Compound; Space group; Case; Theory; Remark; Ionization potential [eV]
LuBiO2 (11-20) surface; No. 166; 6.8 Å slab; r²SCAN+D3(BJ); -; 2.81
ZnAs2F12; No. 2; two-dimensional structure, 1 ML; SCAN+rVV10; -; 11.27
BaCdBiF; -; (100) film, about 9 Å thick (on the ordered crystal's own axes), with As for the outermost Bi; HISS; -; 2.93
ZrSeHI; R3m; sheet, 2 layers; DFT-LDA; doubtful; 2.95
CaGeSeO6; P312; (11-20) surface, 4.9 Å film; MS0; -; 6.66
GaAl2As2Sb (010) surface; No. 44; 18.5 Å slab; r²SCAN+D3(BJ)-ATM; -; 4.93
SrAu2SnS4 (010) surface; No. 23; 19.0 Å slab; HSE03; -; 5.85
Li2SrSnSe4 (100) surface; No. 121; 3.5 Å slab; r²SCAN; -; 6.14